First-principles data

HSE06 run on amorphous O0.6667Si0.3333, H incorporated on the O site, avg. over sites (remark: this method failed its lab check; a learned potential made the glass; HSE06 spreads holes too much in silica) finished: (0/+) charge transition level above the VBM = 4.61 eV, (0/+) charge transition level below the CBM = 2.88 eV, (-/0) charge transition level above the VBM = 5.35 eV, (-/0) charge transition level below the CBM = 2.15 eV, (-/+) charge transition level above the VBM = 4.98 eV, (-/+) charge transition level below the CBM = 2.52 eV
HSE06 run on amorphous O0.7143Ta0.2857, H interstitial, avg. over sites (remark: this method failed its lab check; a learned potential made the glass) finished: (-/+) charge transition level above the VBM = 4.16 eV, (-/+) charge transition level below the CBM = 0.73 eV
HSE06 run on amorphous O0.6667Hf0.1667Si0.1667, Ni interstitial, avg. over sites (remark: this method failed its lab check; a learned potential made the glass; the carrier often lies away from the defect) finished: (2+/3+) charge transition level above the VBM = 0.22 eV, (2+/3+) charge transition level below the CBM = 5.72 eV